First-principles data

At the RPBE + transition-state theory with r2SCAN vibrations level, an Al vacancy in the (311) surface of fcc Al (ideal, unreconstructed surface) (remark: the same calculation in r2SCAN missed its lab check on pure metals' adatoms) shows a log10 D_defect (cm²/s) at 300 °C, ∥ [0-11] of -6.6, a log10 [δ_sD_s (cm³/s)] parallel to [0-11], 100 °C of -19.6, a log10 [δ_sD_s (cm³/s)] parallel to [0-11], 300 °C of -16.2 and a log10 [δ_sD_s (cm³/s)] parallel to [0-11], 400 °C of -15.3.